Calculated properties

* Li-B co-doped wurtzite ZnO with 4.17% Li and 4.17% B on the cation sites, stress-free, one quasi-random Zn44Li2B2O48 cell: r2SCAN+rVV10 mass density 5.628 g/cc, effective polar phonon frequency normal to the c axis 406 cm-1, effective polar phonon frequency along c 393 cm-1